With r2SCAN, we obtain for MgAl$_{6}$O$_{10}$ (No. 8) an elastic constant (C11) of 387 GPa, an elastic constant (C12) of 131 GPa, an elastic constant (C13) of 97.8 GPa, an elastic constant (C22) of 405 GPa, an elastic constant (C23) of 99.8 GPa and an elastic constant (C33) of 395 GPa.
With r2SCAN+U, we obtain for TiO (P1) an elastic constant (C24) of 7.9 GPa, an elastic constant (C25) of -1.9 GPa, an elastic constant (C26) of 20.5 GPa, an elastic constant (C34) of -9.6 GPa, an elastic constant (C35) of 5.9 GPa and an elastic constant (C36) of 6.7 GPa.
Calculations on CuSbTe2 (Pnma) with r2SCAN+rVV10 yield an elastic constant (C11) of 77.1 GPa, an elastic constant (C12) of 19.4 GPa, an elastic constant (C13) of 22.8 GPa, an elastic constant (C22) of 81.0 GPa, an elastic constant (C23) of 34.0 GPa and an elastic constant (C33) of 62.6 GPa.
Calculations on Mg$_{5}$InSn$_{6}$ (No. 71) with r2SCAN yield an elastic constant (C44) of 14.9 GPa, an elastic constant (C55) of 11.2 GPa and an elastic constant (C66) of 7.3 GPa.